DFT (r2SCAN) run on skutterudite Sn₃Ir₂S₃ finished: B0 = 114 GPa
DFT (r2SCAN) run on Mn-Pd compound Mn₃Pd₅ in Cmmm finished: B0 = 150 GPa